Computed values

Task: estimate the PBEsol on HSE06 geometries result for the Mn-F pair (Mn_Ga–F_i) in hexagonal GaN (charge -1, spin 2, about Cs symmetry, nucleus: Ga with 4 N at 1.96 to 2.01 Å and 1 F at 2.04 Å, 3.15 Å from the atom with the most spin, mean of 2 alike) (remark: the isotropic part lacks core polarization).
Answer: ⁶⁹Ga isotropic hyperfine coupling 7.40 MHz and axial hyperfine coupling constant b of ⁶⁹Ga (with A∥ = a + 2b) 1.04 MHz

Q: What does DD-PBE0 on HSE06 geometries give for S on As's site next to a vacancy of Ga in zinc-blende GaAs (F-43m) (charge -1, spin 1/2, about Cs symmetry, nucleus: Ga with 4 As at 2.46 to 2.50 Å, 2.47 Å from the atom with the most spin, mean of 2 alike) (remark: the isotropic part lacks core polarization)?
A: The ⁶⁹Ga isotropic hyperfine coupling is 31.7 MHz and the axial hyperfine coupling constant b of ⁶⁹Ga (with A∥ = a + 2b) is 9.73 MHz.